Within MACE-MPA-0 (machine-learned potential), the (010) surface of Y3Co2Sn3 in C2/m (4.3 Å film) is found to have a specific surface energy of 1.25 J/m2.

the LaAu (001) surface in No. 62 (5.9-Å-thick slab) was studied in PET-MAD-S 1.6 (machine-learned potential), where its specific surface energy equals 1.03 J/m2.

Within WC, the InAlAsSb (11-20) surface in No. 156 (4.3-Å-thick slab) (remark: doubtful: it includes the strain energy of another functional's geometry) is found to have a specific surface energy of 0.46 J/m2.

the MnNiCu2 (100) surface in No. 119 (7.2-Å-thick slab) was studied in PET-OMat-S (machine-learned potential), where its specific surface energy equals 1.85 J/m2.

Within HSE06, the Co2AlSi (110) surface in No. 123 (11.4-Å-thick slab) (remark: doubtful: it includes the strain energy of another functional's geometry) is found to have a specific surface energy of 2.14 J/m2.

Within r²SCAN, the Co5InAl4 (101) surface in No. 123 (11.1-Å-thick slab) is found to have a specific surface energy of 2.17 J/m2.

Within MACE-MPA-0+D3(BJ) (machine-learned potential), the (010) surface of Al2Si2O7 in C2/m (8.1 Å film) is found to have a specific surface energy of 1.40 J/m2.

The (101) surface of Ti4Pd4Au3 in I4/mmm (9.9 Å film) was studied in r2SCAN+SOC (remark: doubtful: it includes the strain energy of another functional's geometry), where its specific surface energy equals 2.22 J/m2.

Within vdW-DF-cx, the Ba3RhC3N3 (0001) surface in No. 176 (5.7-Å-thick slab) (remark: doubtful: it includes the strain energy of another functional's geometry) is found to have a specific surface energy of 0.73 J/m2.

the KRhSe2 (11-20) surface in No. 160 (9.6-Å-thick slab) was studied in mBEEF (remark: doubtful: it includes the strain energy of another functional's geometry), where its specific surface energy equals 0.59 J/m2.

the BiCoO3 (001) surface in No. 62 (10.6-Å-thick slab) was studied in r2SCAN+rVV10 (remark: doubtful: the cell isn't fully relaxed), where its specific surface energy equals 1.33 J/m2.

the Ni2AuSn4 (11-20) surface in No. 166 (4.2-Å-thick slab) was studied in PBEsol, where its specific surface energy equals 0.94 J/m2.

Within LDA, the (110) surface of RuRhAlSi in F-43m (8.3 Å film) (remark: doubtful: it includes the strain energy of another functional's geometry) is found to have a specific surface energy of 1.95 J/m2.

the La2Rh2Pd (101) surface in No. 127 (12.0-Å-thick slab) was studied in rev-vdW-DF2 (remark: doubtful: it includes the strain energy of another functional's geometry), where its specific surface energy equals 1.28 J/m2.

Within PBEsol, the Hf2ZrTiN4 (11-20) surface in No. 156 (6.2-Å-thick slab) is found to have a specific surface energy of 2.75 J/m2.

Within r²SCAN, the (11-20) surface of FrCrSe2 in R3m (7.7 Å film) is found to have a specific surface energy of 0.27 J/m2.

When Ag (Fm-3m) is measured, the mean surface energy is 1.12 J/m² (polycrystal). the 4H hexagonal Ag (10-11) surface (11.4-Å-thick slab) was studied in rVV10 (remark: doubtful: it includes the strain energy of another functional's geometry), where its specific surface energy equals 1.08 J/m2.

The (100) surface of Cu2GeSSe2 in Cmc21 (5.8 Å film) was studied in vdW-DF2 (remark: doubtful: it includes the strain energy of another functional's geometry), where its specific surface energy equals 0.21 J/m2.

the TiAl (001) surface in No. 141 (8.7-Å-thick slab) was studied in MS-B86bl (remark: doubtful: it includes the strain energy of another functional's geometry), where its specific surface energy equals 1.74 J/m2.

the CrB-type HfAl (110) surface (6.2-Å-thick slab) was studied in PET-OMat-S (machine-learned potential), where its specific surface energy equals 1.93 J/m2.

Within WC, the MgYAu2 (110) surface in No. 123 (4.8-Å-thick slab) (remark: doubtful: it includes the strain energy of another functional's geometry) is found to have a specific surface energy of 0.94 J/m2.

the Pt5Zn (101) surface in No. 123 (10.7-Å-thick slab) was studied in PBEsol, where its specific surface energy equals 1.99 J/m2.

Within LDA, the CuGaOS (001) surface in No. 14 (5.9-Å-thick slab) (remark: doubtful: it includes the strain energy of another functional's geometry) is found to have a specific surface energy of 0.79 J/m2.

Within r²SCAN, the BaIr4Si4 (001) surface in No. 87 (4.1-Å-thick slab) is found to have a specific surface energy of 1.58 J/m2.

the Hg2Zn2STe3 (010) surface in No. 8 (6.5-Å-thick slab) was studied in SevenNet-l3i5 (machine-learned potential), where its specific surface energy equals 0.12 J/m2.

Within PBEsol, the InAlS2 (110) surface in No. 12 (15.2-Å-thick slab) is found to have a specific surface energy of 0.58 J/m2.

Within HSE06, the Ti5Ru4Ga (110) surface in No. 123 (4.3-Å-thick slab) (remark: doubtful: it includes the strain energy of another functional's geometry) is found to have a specific surface energy of 2.39 J/m2.

The (10-10) surface of Au7Cu2 in P-62m (20.0 Å film) was studied in EAM (force field), where its specific surface energy equals 1.34 J/m2.

the ScAlGe (100) surface in No. 12 (8.2-Å-thick slab) was studied in HSE12+SOC (remark: doubtful: it includes the strain energy of another functional's geometry), where its specific surface energy equals 0.98 J/m2.

the ZrMo3C2N2 (010) surface in No. 12 (7.4-Å-thick slab) was studied in PBEsol, where its specific surface energy equals 2.81 J/m2.

Within HSEsol, the (001) surface of epsilon-Cu3Sn in Pmmn (9.6 Å film) (remark: doubtful: it includes the strain energy of another functional's geometry) is found to have a specific surface energy of 1.05 J/m2.

Within PBEsol, the Zr3CoNi2Al3 (10-10) surface in No. 189 (17.6-Å-thick slab) is found to have a specific surface energy of 2.28 J/m2.